First-principles data

tetragonal TaPd in P4/nmm by EAM (force field) (remark: doubtful: it relaxed to a cell whose proportions differ from the given one's by over 8%) → lowest zone-centre optic mode frequency (negative when imaginary) 114.3 cm^-1
layered lithium niobite by HISS → lowest zone-centre optic mode frequency (negative when imaginary) 70.50 cm^-1
Pd4Ni in I4/mmm, +2% uniaxial strain along [110] by PBEsol → lowest zone-centre optic mode frequency (negative when imaginary) 90.33 cm^-1
hexagonal In2GaAlO6 in P-6m2 by PET-OMAD-S (machine-learned potential) → lowest zone-centre optic mode frequency (negative when imaginary) 86.82 cm^-1, Tr(κL)/3 at 300 K 20.02 W/(m K), phonon thermal conductivity perpendicular to the c-axis at 300 K 21.76 W/(m K), lattice thermal conductivity parallel to c (300 K) 16.53 W/(m K), Tr(κL)/3 at 300 K with zero isotopic mass variance 20.09 W/(m K)